Crystal & Symmetry & System & Theory & Result \\
\hline
GeI4Zn & Cmcm, #63 & - & DFT-r2SCAN & volume per atom 36.8 A^3/atom \\
BaZn2P2 & I4/mmm & - & DFT-HSE06 & calculated minimum direct band gap 0.99 eV; calculated SOC-corrected band gap 0.52 eV \\
Ba-Ir-Zn compound BaIrZn2 & Cmcm, #63 & - & DFT-r2SCAN & B0 54 GPa \\
Al2Ge2MgN4 & P-3m1, #164 & neutral Ge vacancy (VGe), Ge-rich conditions & DFT-r2SCAN & formation enthalpy 2.52 eV \\
BaGaHfLaO6 & R3, #146 & - & DFT-r2SCAN & volume per atom 13.1 A^3/atom \\
lithium barium gallium oxide LiBa2GaO4 & P3_221, #154 & - & DFT-HSE06 & calculated band gap 5.04 eV \\
Ca9CuLiNi4O32PbSi8 & P1, #1 & - & DFT-r2SCAN & B0 97 GPa \\
Rh-Sn compound Rh7Sn & Fm-3m, #225 & - & DFT-r2SCAN & calculated band gap 0.00 eV \\
half-Heusler FeSbTa & - & - & DFT-r2SCAN & magnetic moment per atom 0.00 Bohr magnetons per atom \\
manganese scandium nitride Mn4ScN5 & Immm, #71 & neutral N vacancy (VN) & DFT-PBEsol & change in net magnetic moment per vacancy 0.64 μB \\
2H-niobium diselenide & - & scheme: MBD-FI, parts: layers & HSE06+TS (on r2SCAN+rVV10's structures) & HSE06+TS exfoliation energy 32.4 meV/Å² \\
Sr2YAlO5 & Imma & - & DFT-HSE06 & calculated band gap 4.39 eV \\
lithium magnesium zinc nitride Li4MgZn3N4 & P-43m, #215 & (211) facet & DFT-r2SCAN & E_surf 1.38 J m-2 \\
lutetium indium selenide LuInSe2 & R-3m, #166 & - & DFT-HSE06 & calculated minimum direct band gap 2.05 eV; calculated SOC-corrected band gap 0.86 eV \\
GeMn2O12Si4 & C2, #5 & - & r2SCAN+U+rVV10 & volume per atom 11.0 A^3/atom \\
γ-magnesium orthosilicate & - & - & DFT-r2SCAN & magnetic moment per atom 0.00 Bohr magnetons per atom \\
(1-10)-oriented In2La3O12Sr2Ta surface & P-1, #2 & - & DFT-r2SCAN & E_surf 1.04 J m-2 \\
InZr3S6 & P-31m & (0001) surface & DFT-r2SCAN & vacuum work function 4.20 eV \\
thallium gallium oxide TlGaO2 & Ima2, #46 & - & DFT-r2SCAN & ρ_calc 8.09 g/cm^3; ΔE vs. competing phases -17 meV/atom; E_coh 4.22 eV/atom \\
La-Ni-Ru compound LaNi2Ru3 & P6/mmm, #191 & (10-10) facet & DFT-r2SCAN & E_surf 1.94 J m-2 \\
neodymium protactinium oxide NdPaO4 & P4/mmm, #123 & - & DFT-r2SCAN & formation energy -3.93 eV/atom \\
magnesium platinum silicide MgPt2Si & P6_3/mmc, #194 & (11-20) facet & DFT-r2SCAN & E_surf 1.38 J m-2 \\
ZnIn2F6 & Pnma & - & HSEsol & calculated minimum direct band gap 4.30 eV; calculated SOC-corrected band gap 4.25 eV; ρ_calc 4.52 g/cm^3; ΔE vs. competing phases 35 meV/atom \\
thulium aluminum oxide Tm3AlO6 & R-3, #148 & - & DFT-r2SCAN & formation energy -3.81 eV/atom \\